Compound; Case; Method; Remark; Result
thermal ALD of MoSi2 on Si-terminated hexagonal MoSi2(10-11) from MoI4, then SiH2I2; doses: 10 Pa for 2 s then 100 Pa for 10 s, with 5 s purges; a mean-field microkinetic model on rev-vdW-DF2 (worse than guessing on published processes); "this model missed its lab check; growth from the precursor alone may be false; saturation is unsure, as dense layers rebuild the surface; unlimited, CVD-like growth from an endless supply of gas, off the film's composition, with solid MoI2 favoured; the amount may depend on the film's assumed reach"; "net Mo deposition per ALD cycle at 200 °C 15 atoms/nm²; net Si deposition per ALD cycle at 200 °C 11 atoms/nm²"
thermal ALD of Mo5Si3 on Si-terminated Mo5Si3(110) from MoO2Br2, then SiH2I2; doses: 10 Pa for 2 s then 100 Pa for 10 s, with 5 s purges; a mean-field microkinetic model on optB88-vdW//rev-vdW-DF2 (worse than guessing on published processes); "this model missed its lab check; some by-products' volatility is assumed; saturation is unsure, as dense layers rebuild the surface; no growth of Mo5Si3, with solid SiO2 favoured; that may be false, as this functional puts deposition too far uphill"; "net Mo deposition per ALD cycle at 100 °C 0.00 atoms/nm²; net Si deposition per ALD cycle at 100 °C 0.00 atoms/nm²; net Mo deposition per ALD cycle at 200 °C 0.00 atoms/nm²; net Si deposition per ALD cycle at 200 °C 0.00 atoms/nm²; net Mo deposition per ALD cycle at 300 °C 0.00 atoms/nm²; net Si deposition per ALD cycle at 300 °C 0.00 atoms/nm²"